First-principles data

Compound & Space group & Functional & Remark & Average electron effective mass [m_0] \\
\hline
orthorhombic Ca$_{4}$GaTaO$_{8}$ & Cmmm & MS0 & doubtful & 1.35 \\